- Si2H6 on the bare (10-10) surface of wurtzite ZnO, not dissociated, surface concentration 0.75E14 cm-2: r2SCAN+rVV10 (remark: at best metastable, as a reacted form is lower in r2SCAN+rVV10) vacuum level shift upon adsorption -0.28 eV
- HNMe2 adsorbed on Si(111), with one OH on each top Si atom, not dissociated, surface concentration 0.87E14 cm-2: r2SCAN+rVV10 (remark: an idealized termination) vacuum level shift upon adsorption -0.31 eV